Calculated properties

## orthorhombic disilicon dinitride oxide (Si₂N₂O) (Cmc2₁), N vacancy defect, charge -2, spin 1/2, about C1 symmetry, nucleus: O with 2 Si at 1.61 to 1.68 Å, 3.44 Å from the atom with the most spin
hybrid DFT (HSE06) results
net p spin on the atom (in its PAW sphere): 0.010 electrons

## monoclinic zirconium oxide (P2₁/c), Sb-on-Zr substitution, charge 0, spin 1/2, about C1 symmetry, nucleus: O with 1 Sb at 2.04 Å and 2 Zr at 2.09 to 2.17 Å, 2.04 Å from the atom with the most spin
hybrid DFT (HSE06) results
remark: this charge is never the stable one
net p spin on the atom (in its PAW sphere): 0.073 electrons